First-principles data

Formula  Space group  System  Theory  Result
tetragonal Cu2Cd2N  P4/mmm  -  PBEsol  D(E) averaged from about 0.2 eV below to about 0.2 eV above E_F 0.368 states/eV per atom
AlB2-type ScB2  -  uniaxial strain ∥ [11-20]: +2%, transverse dimensions constant  LDA  D(E) averaged from about 0.2 eV below to about 0.2 eV above E_F 0.311 states/eV per atom; average v_F 5.920 10⁵ m/s